Simulation summary

Ba-Rh-Cu compound BaRhCu2 (R3m, #160) | r²SCAN | formation enthalpy -0.12 eV atom⁻¹